Simulation summary

crystal  symmetry  system  theory  remark  result
amorphous SiO2 with 4.1 OH/nm²  -  band of the O-H stretch of weakly hydrogen-bonded OH bonded to Si (one mode per cell) at the reacting site after the step O-H* + SiH2I2 → O-SiH2I* + HI, cell area 1.5 nm²  r2SCAN+rVV10  such values missed their lab check in r2SCAN+rVV10; one small patch, and a learned potential made the glass; the product may have lower forms; rough for a hydrogen-bonded group  anharmonic wavenumber (Morse estimate) 3416 cm-1
MoS2⁺ + S + 2e⁻ channel in electron ionization of gaseous MoS3  -  -  CCSD(T)//ωB97X-D3(BJ)  not checked against measurements; some of this molecule's thresholds have a large triples correction; spin-contaminated  thermochemical threshold energy at 0 K 12.31 eV
amorphous In-Zn oxide (In:Zn = 1:2)  -  O atom (neighbours Zn at 1.89 Å (which has 3 O), Zn at 1.99 Å (3 O), Zn at 2.03 Å (4 O), Zn at 2.31 Å (5 O), In at 2.64 Å (6 O); 2.53 Å from the defect) at an O vacancy (charge +1; the missing O was bonded to 3 Zn; nearest metals Zn at 1.7 Å, Zn at 1.8 Å, Zn at 2.1 Å, Zn at 2.9 Å and Zn at 3.2 Å)  LAK on r2SCAN geometries  not checked against measurements; a learned potential made the glass; it may ionize in a larger cell; this form is never the stable one in HSE06  isotropic ¹⁷O hyperfine coupling -41.0 MHz; principal ¹⁷O hyperfine value (smallest in size) -29.9 MHz; principal ¹⁷O hyperfine value (middle in size) -30.0 MHz; principal ¹⁷O hyperfine value (largest in size) -63.0 MHz
am-Ga2O3  -  O atom (bonded to 3 Ga; 2.45 Å from the defect) at interstitial H (charge -1; as H on metal; nearest metals Ga at 1.6 Å, Ga at 1.7 Å, Ga at 2.5 Å, Ga at 2.6 Å and Ga at 3.2 Å)  r2SCAN meta-GGA  not checked against measurements; a learned potential made the glass; usually not the lowest form at this charge; without the cell's charged background, about 0.2 eV higher per unit of positive charge; with the core hole its sign may differ  initial-state O 1s binding-energy shift (relative to its element's mean in the defect-free film) 0.18 eV; initial-state O 1s binding-energy shift (relative to the same atom without the defect) -0.35 eV
amorphous HfO2 film on amorphous SiO2  -  O atom (bonded to 1 H at 0.96 Å, 1 Si at 1.67 Å and 1 Hf at 2.23 Å; bonded to the added H; 1.6 Å into the amorphous SiO2 from the interface) at interstitial H (charge +1; 2.1 Å into the amorphous SiO2 from the interface) in a stack  PBEsol ΔSCF on HSE06 geometries  atoms' shifts narrowly missed their lab check; one small model of the interface; not converged with the cell's size  core-level O 1s binding-energy shift (relative to the same atom without the defect) 3.39 eV; initial-state part of the O 1s shift (relative to the same atom without the defect) 2.57 eV
a-InGaZnO4 at a low density of 5.24 g/cm³  -  O atom (bonded to 2 In, 1 Ga and 1 Zn; 3.17 Å from the defect) (the lower in coupling of 2 such) at an O vacancy (charge +2; the missing O was bonded to 2 Ga and 1 Zn; nearest metals Zn at 2.3 Å, Ga at 2.5 Å, Ga at 2.7 Å, In at 3.3 Å and Ga at 3.8 Å)  LAK on r2SCAN geometries  such values missed their lab check; a learned potential made the glass; includes a lasting rearrangement of the glass  quadrupole coupling C_Q of ¹⁷O -3.27 MHz
gas-phase dissociative electron attachment e⁻ + 1-C6H12 → CH2CHCH2CH2CH2 + CH3⁻  -  parent molecule: 1-hexene  ωB97M-V//ωB97X-D3(BJ)  not checked against measurements  thermochemical threshold energy at 0 K 3.73 eV
single Co adatom on Mo(110) with W in a quarter of its top layer  -  -  DFT (PBEsol)  not checked against measurements; functionals disagree on its spin; the added element's arrangement is assumed  hopping diffusion barrier in the easiest direction 0.646 eV
bare (111)-oriented iridium surface  -  C atom (bonded to 3 H and Si; one of 3 alike) of intact adsorbed SiMe3(NMe2), coverage 0.98 × 10¹⁴ cm⁻²  r2SCAN on r2SCAN+rVV10 geometries  -  Bader charge of C (ground state) -0.73 e; Bader charge of C (with the core hole, counting its charge) -1.46 e; adsorbate's gain of Bader electrons with the core hole (which overstates the charge transfer) 0.35; range of the initial-state C 1s shifts over the like atoms (highest less lowest) 0.17 eV
amorphous gallium-zinc oxide (5:1 Ga:Zn)  -  O atom (bonded to 3 Ga and 1 Zn; 3.06 Å from the defect) at an O vacancy holding one H (charge -1; as H on metal; the missing O was bonded to 2 Ga and 2 Zn; nearest metals Ga at 1.4 Å, Ga at 1.7 Å, Ga at 2.1 Å, Ga at 3.0 Å and Ga at 3.6 Å)  LAK on r2SCAN geometries  such values missed their lab check; a learned potential made the glass; metals trap two of the electrons, and in HSE06 such forms are almost never as stable as charge +1  quadrupole coupling C_Q of ¹⁷O -1.88 MHz
nickel monoaluminide  Pm-3m  Ir_Ni defect  RPBE  not checked against measurements  formation energy relative to that of Ir's most stable site (extreme Ni-rich limit, where a native defect costs no energy) 0.00 eV; formation energy relative to that of Ir's most stable site (extreme Al-rich limit, where a native defect costs no energy) 0.00 eV; formation energy relative to that of Ir's most stable site (chemical potentials midway between their two extremes) 0.00 eV
the Wulff shape of antipolar orthorhombic (Pbca) HfO2  -  long axis a, with water at a chemical potential of -1.0 eV from a free molecule's energy at 0 K, built from the faces (001), (010), (011), (100), (201), (210), (211)  r2SCAN+rVV10  not checked against measurements  area share of the (211) faces 63 %; area share of the (100) faces 14 %; area share of the (001) faces 8 %; area share of the (010) faces 12 %; area share of the (011) faces 4 %; area share of the (201) faces 0.0 %
gas-phase reaction AlH2I → AlH2 + I  -  -  a collision-limit estimate on r2SCAN-D4//PBE0-D3(BJ)  not checked against measurements  log10 of an upper bound on the high-pressure rate constant in s⁻¹ (200 °C) -21.6; log10 of an upper bound on the high-pressure rate constant in s⁻¹ (300 °C) -15.0; log10 of an upper bound on the high-pressure rate constant in s⁻¹ (400 °C) -10.4
•Si≡O_3 centre near the Si(001)/SiO2 interface (model 2)  -  2.6 Å into the amorphous SiO2 from interface 1, total charge 0, reaction: among the atoms of Si• + HCl, a step that breaks H-Cl and Si-H and forms Si-H and Si-Cl  HISS  one path at one site in one model; a more direct path may be much lower; the dangling bond's spin starts on another atom; not checked against measurements  energy of the transition state relative to the neutral dangling bond alone and HCl in the gas 0.84 eV
amorphous In-Zn oxide (In:Zn = 1:1)  -  O atom (neighbours Zn at 1.98 Å (which has 5 O), Zn at 2.05 Å (4 O), In at 2.08 Å (6 O), In at 2.11 Å (5 O)), defect-free, quenched sample 2, 1 eV broadening, energy scale calibrated to ZnO's measured peak  r2SCAN with a full core hole  not checked against measurements; a learned potential made the glass  peak cross-section of the O K-edge absorption (1st of 3 peaks) 0.75 Mb; peak cross-section of the O K-edge absorption (2nd of 3 peaks) 0.73 Mb; peak cross-section of the O K-edge absorption (3rd of 3 peaks) 1.10 Mb
dicobalt hexacarbonyl tert-butylacetylene adsorbed on a free sheet of graphene  -  associative (non-dissociative) adsorption at 0.77 nm⁻²  rev-vdW-DF2//r2SCAN+rVV10  not checked against measurements  adsorption energy (negative if bound) -0.72 eV
diamond cubic elemental silicon  -  Sn_Si–C_i pair, charge 0, Cs symmetry, local vibrational mode: the 3rd highest of 3, mostly of atoms other than the defect's C  RPBE at r2SCAN's lattice  -  harmonic wavenumber (64-site cell, one k-point) 532 cm-1
hafnium disilicide  Cmcm  complex of one Si atom on an Hf site and one Hf vacancy  RPBE  the same calculation in r2SCAN missed its lab check on diffusion in compounds; a lower path may exist  migration barrier (along a) 3.19 eV; activation energy of diffusion, formation plus migration (along a, stoichiometric crystal at 300 °C) 5.21 eV; migration barrier (along c) 3.39 eV; activation energy of diffusion, formation plus migration (along c, stoichiometric crystal at 300 °C) 5.41 eV; migration barrier counted from the lowest metastable state on its path (along c) 3.12 eV
the gas-phase dissociative electron attachment e⁻ + SeOBr → SeO⁻ + Br  -  -  B2GP-PLYP-D3(BJ)//ωB97X-D3(BJ)  not checked against measurements  thermochemical threshold energy at 0 K 0.37 eV
Hf0.5Zr0.5O2 in space group Pca2₁ (No. 29)  -  (111) thin film, in-plane biaxial strain -2%, one Hf16Zr16O64 quasirandom supercell, homogeneous ferroelectric switching with the path passing through the tetragonal polymorph  r2SCAN meta-GGA  not checked against measurements  switching barrier 50.6 meV per formula unit; spontaneous polarization (half the charge switched along c) 56.2 μC/cm²
adsorption of H2O on bare hexagonal La2O3(0001)  -  associative (non-dissociative) adsorption at 0.83 nm⁻²  rev-vdW-DF2//r2SCAN+rVV10  -  adsorption energy (negative if bound) -0.61 eV
amorphous indium-zinc oxide (1:3 In:Zn)  -  Zn atom (bonded to 4 O; 3.07 Å from the defect) at interstitial H (charge -1; as H on metal; nearest metals Zn at 1.7 Å, Zn at 1.7 Å, Zn at 2.9 Å, In at 2.9 Å and Zn at 3.1 Å)  HSE06 on r2SCAN geometries  such values missed their lab check; a learned potential made the glass; usually not the lowest form at this charge  quadrupole coupling C_Q of ⁶⁷Zn 20.3 MHz
SiH2F-SiH3 + HO2⁻ reaction in water (Si–Si bond oxidation, silicon cluster model)  -  3 extra explicit H2O, [etchant] = 1 M, multistep oxidation pathway  r2SCAN-D4/SMD//B3LYP-D4  this method missed its lab check  Gibbs energy barrier at 25 °C (largest rise from the reactants or any minimum reached first) 17.1 kJ/mol; log10 of the Eyring rate per bond in s⁻¹ (25 °C, 1 mol/L of etchant) 9.8
a 6-atom Co cluster on monolayer WSe2  -  lowest flat-lying form  r2SCAN+rVV10  -  shortest Co-Co distance within the cluster 2.35 Å; shortest distance to a surface Se atom 2.41 Å; net Bader charge on the cluster 0.69 e; net Hirshfeld spin moment on the cluster 12.0 μB; adhesion energy against the free cluster frozen in this shape (positive if bound) 3.58 eV